Computed values

compound  case  theory  remark  result
interstitial O near the interface of Si4O5N2 on Si(001)  0.1 Å into the amorphous Si4O5N2 from interface 1, bonded to 2 Si at charge 0, bonded to 2 Si at charge -2  HSE06  one site in one model; one charge is only metastable; its rebonding leaves an atom further out short of a bond; this method missed its lab check  transition level above valence band of Si (0/-1) 3.94 eV; transition level below conduction band of Si (0/-1) -2.81 eV; transition level above valence band of amorphous Si4O5N2 (0/-1) 6.43 eV; transition level below conduction band of amorphous Si4O5N2 (0/-1) -0.42 eV; transition level above valence band of Si (0/-2) 2.31 eV; transition level below conduction band of Si (0/-2) -1.19 eV
C on Si's site with added H near the interface of SiO2 on Si(001) (model 3)  3.6 Å into the Si from interface 1  HSE06  one site in one model; one charge is only metastable; this method missed its lab check  transition level above valence band of Si (+1/0) -0.02 eV